Calculated properties

ordered AlAs₀.₂₅Sb₀.₇₅ in Cmmm (at p = 6 GPa) was studied in LAK, where its average volume per atom equals 19.6 Å³ per atom.